* Ni9AlGe2 in P4/mmm, neutral Al-on-Ge antisite, 48-atom cell, from the pure elements: PBEsol defect formation energy -0.38 eV
* ZrNbCu2Si4 in P4mm: r2SCAN density of states within about 0.4 eV of the Fermi level 0.203 states/eV per atom
* rhombohedral F6 K1 U1 in R-3: EV93 largest spin moment on one atom 1.076 μB
* NbMoSi in Pnma, neutral Nb vacancy, 24-atom cell: HSE06 density of states within about 0.4 eV of the Fermi level 0.462 states/eV per atom
* hexagonal Cu1 In1 Y1 in P-62m, (10-10) slab, 19.3 Å film: LDA work function 3.59 eV
* monoclinic Cd3 Ga2 Hf1 O8 in Cm, neutral oxygen vacancy (V_O) (site 4 of 8), 28-atom cell: r2SCAN+D3(BJ)-ATM theoretical widest gap near the Fermi level 1.932 eV, theoretical gap between filled and empty levels 1.932 eV
* Y3Ni2Zn in P4/mmm, neutral H interstitial, 24-atom cell: LDA density of states within about 0.4 eV of the Fermi level 0.693 states/eV per atom
* Ag1 S2 Y1, (001)-oriented film, about 12 Å thick (on the ordered crystal's own axes), with Te for the outermost S: LDA ionization energy 5.72 eV
* orthorhombic Pt1 V11 in Immm, (001) slab, 18.7 Å film: r2SCAN+SOC work function 4.79 eV
* monoclinic Hf5 Se7 Te3 in Cm, neutral native tellurium interstitial (Te_i), 30-atom cell, from the pure elements: rVV10 defect formation energy 2.22 eV
* Au2In2SnBi in R3m, (11-20) surface, 4.6 Å film: HSEsol (remark: doubtful) work function 4.30 eV
* Zr2TiGa2 in P4/mbm, (100) surface, 10.5 Å film: r2SCAN mean distance to the nearest neighbour 2.677 Å, distance between the film's outermost nuclei 9.156 Å, shortest distance between two atoms 2.518 Å
* trigonal C3 Ta2 Ti1 in P-3m1, carbon-site chlorine (Cl_C) (site 4 of 4), 1 in 24: SevenNet-0 (machine-learned potential) substitution energy 1.86 eV
* Hf3CoGe2 in Pnma, (001) surface, 15.4 Å film: PBEsol work function 4.24 eV
* tetragonal Au8 In1 in I4/mmm: PET-MAD-S 1.6 (machine-learned potential) elastic constant C44 19.91 GPa, highest zone-centre vibration of the computed cell 119.2 cm⁻¹, Poisson's ratio (Hill average) 0.424, longitudinal speed of sound in a polycrystal 2.796 km/s, transverse speed of sound in a polycrystal 1.013 km/s, elastic Debye temperature 130.2 K
* tetragonal In1 Nb5 in P4/mmm, (110) slab, 9.6 Å film: PET-OMAD-S (machine-learned potential) surface energy 1.82 J/m2
* rhombohedral Cd1 Cl6 Mn1 Na2 in R3: PBEsol theoretical widest gap near the Fermi level 1.810 eV, theoretical gap between filled and empty levels 1.810 eV
* monoclinic Al1 In2 Mn3 in P2/m: BEEF-vdW net moment 1.55 μB/atom
* NaMoO3F in P21/m, (010) surface, 3.7 Å film: HSE06@PBE theoretical band gap 5.71 eV
* orthorhombic In2 P4 Sr3 in Pnnm, (001) slab, 8.6 Å film: r2SCAN+D4 electron affinity 3.02 eV
* tetragonal Au1 In2 Sc3 in P4/mmm, indium-site tin (Sn_In), 1 in 8: r2SCAN+SOC density of states within about 0.4 eV of the Fermi level 0.781 states/eV per atom
* MgAl2O4 in Cmcm, Hg substituting for Al, 1 in 12: AM05 net spin moment of the cell 0.999 μB, largest spin moment on one atom 0.224 μB
* monoclinic Ag2 F8 Sb1 in C2/m, (001) slab, 8.8 Å film: r2SCAN ionization energy 7.34 eV
* D023 zirconium trialuminide in I4/mmm, (100) slab, 4.0 Å film: r2SCAN mean distance to the nearest neighbour 2.707 Å, distance between the film's outermost nuclei 3.032 Å, shortest distance between two atoms 2.573 Å
* ZrMoSe3Te in P3m1: HISS density of states within about 0.4 eV of the Fermi level 0.223 states/eV per atom
* orthorhombic Ge4 Nb1 Ti2 Zr3 in Amm2: SevenNet-0 (machine-learned potential) shear modulus (Hill average) 40.73 GPa, Young's modulus (Hill average) 110.8 GPa, highest zone-centre vibration of the computed cell 247.5 cm⁻¹, energy of mixing from Zr2TiGe2 and Nb2TiGe2 in the P4/mbm structure 2.904 meV/atom, Poisson's ratio (Hill average) 0.360, longitudinal speed of sound in a polycrystal 5.229 km/s
* cubic zinc oxide (ZnO) in F-43m, zinc-site lead (Pb_Zn), 3.7% Pb: DD-PBE0 theoretical widest gap near the Fermi level 2.050 eV, theoretical gap between filled and empty levels 2.050 eV; vs experiment: undoped ZnO (zinc blende, F-43m): band gap = 3.27 eV
* trigonal Mg1 O3 Zn2 in P-3m1, neutral magnesium vacancy (V_Mg), 24-atom cell, from the pure elements: LDA (remark: doubtful: it includes the strain energy of another functional's geometry) defect formation energy 6.90 eV
* hexagonal C2 Sb1 Sc3 in P63/mmc: r2SCAN+rVV10 (remark: doubtful: the average over energy may be far from the value at the Fermi level itself, and can even change the other way) density of states within about 0.4 eV of the Fermi level 0.520 states/eV per atom
* B2 C2 Sr1, (100)-oriented film, about 8 Å thick ({110} on the underlying tetragonal axes), with P for the outermost B: PBEsol mean distance to the nearest neighbour 1.776 Å, height between the outermost atoms 7.353 Å, distance from a replaced site to the nearest atom of the rest of the film 1.696 Å
* monoclinic C1 Mg1 Sb1 Sc2 in P2/m, carbon-site chlorine (Cl_C), 1 in 6: HSE06 density of states within about 0.4 eV of the Fermi level 0.447 states/eV per atom
* trigonal N1 Ta1 W1 in P31m: MACE-MPA-0 (machine-learned potential) volume 13.0 Å³/atom